First-principles data

r2SCAN+rVV10 predicts that Ga(Ge) in GeSb₂Se₂Te₂ [R3m] (on 1 of 4 sublattice sites) (remark: doubtful: it includes the strain energy of another functional's geometry) has a substitution energy of -0.18 eV.
PET-OMAD-S (machine-learned potential) predicts that In substituting for Al in PtCuAl4 [I422] (1 in 16) has a substitution energy of 0.56 eV.
PBEsol gives Nb(Ti) in TiSiO₄ [C2] (on 1 of 6 sublattice sites) a substitution energy of 2.73 eV.
PET-OMat-S (machine-learned potential) predicts that Cd substituting for K in rhombohedral KNbO3 [R3m] (1 in 7) has a substitution energy of 3.05 eV.
r2SCAN gives Pb(Ga) in InGaAlBSb₄ [Cm] (on 1 of 4 sublattice sites) a substitution energy of 1.01 eV.
r2SCAN gives As(Te) (site 5 of 6) in Hg₂ZnTe₃ [P1] (on 1 of 12 sublattice sites) a substitution energy of 0.96 eV.
r2SCAN gives Al(Si) (14-fold site) in ZrTiGe₂Si₂ [C2] (on 1 of 12 sublattice sites) a substitution energy of 0.16 eV.
PBEsol predicts that P(Si) (site 1 of 3) in ordered Sn₀.₁Ge₀.₆Si₀.₃ [Cm] (on 1 of 9 sublattice sites) has a substitution energy of 0.41 eV.